Simulation summary

Ni4Pd, (110) thin film, film thickness ~8 Å, {210}-oriented with respect to the parent cubic axes, Pt in place of the outermost Ni by HSE06 → computed bandgap 0.0 eV
Co8N (Fm-3m), (111) surface, 12.3 Å film by HSE06 → computed bandgap 0.0 eV
Sn6B3O9BrCl2 (R3) by DD-r2SCANH → computed bandgap 4.2 eV
Cd4HgS3Se2(010) surface (Imm2), t_film = 10.5 Å by HSEsol → computed bandgap 1.9 eV
AgCa2In, (100) thin film, film thickness ~10 Å, {110}-oriented with respect to the parent cubic axes, Ba in place of the outermost Ca by PBEsol → computed bandgap 0.0 eV
La2ScGe2 (P4/mbm) by LDA → computed bandgap 0.0 eV
AsHf4PSb2(11-20) surface (P-3m1), t_film = 3.8 Å by HISS → computed bandgap 0.0 eV
AsIrTe(100) surface (P21/c), t_film = 12.4 Å by r2SCAN → computed bandgap 0.6 eV
Zr2Pt12CuAg (I4/mmm) by mBEEF → computed bandgap 0.0 eV
Al2Ga3P3Sb2 (Cm) by HSE06 → computed bandgap 0.3 eV
Ga2MgTe4 (R-3m) by HSE06+D3 → computed bandgap 0.7 eV
Mo2RuTe4 (P-1) by HSEsol → computed bandgap 0.5 eV
Y2Ir3Ga (P63/mmc) by HISS → computed bandgap 0.0 eV
Ag3Al2Cu2Ni (Pm) by r2SCAN → computed bandgap 0.0 eV
FMg2N(001) surface (I41/amd), t_film = 7.5 Å by WC → computed bandgap 1.8 eV
AlCaCu (I4/mmm) by optB88-vdW → computed bandgap 0.0 eV
Fe2Ni6Pd, (001) thin film, thickness t ≈ 7 Å (ordered-cell indices) by LDA → computed bandgap 0.0 eV
F8Li2U (I4/mmm) by PBEsol → computed bandgap 2.6 eV
Rh3Ta, (0001) thin film, thickness ≈ 11 Å by SOGGA → computed bandgap 0.0 eV
SrMgAu2Zn2 (P-3m1), (11-20) surface, 4.5 Å film by PBEsol → computed bandgap 0.0 eV
La4O12Sc3Y (P-1) by HSE06 → computed bandgap 5.9 eV
Co5Pd2(100) surface (C2/m), t_film = 8.4 Å by HSE06 → computed bandgap 0.0 eV
In2Se, (001) film, about 9 Å thick by HSE12s → computed bandgap 0.0 eV
Ag2RhSr4, (110) thin film, thickness t ≈ 13 Å (ordered-cell indices) by OFR2 → computed bandgap 0.0 eV